compound; case; method; remark; C_Q (e²qQ/h) of ⁶⁷Zn [MHz]; ηQ
InGaZnO4 in a low-density amorphous state at 5.24 g/cm³; "Zn atom (bonded to 4 O; 3.77 Å from the defect) at an O vacancy holding one H (charge +1; as H on metal; the missing O was bonded to 1 Ga and 2 Zn; nearest metals Ga at 1.9 Å, Zn at 2.1 Å, Zn at 2.2 Å, Zn at 3.0 Å and Ga at 3.0 Å)"; r2SCAN; "such values missed their lab check; a learned potential made the glass; includes a lasting rearrangement of the glass"; 22.9; 0.68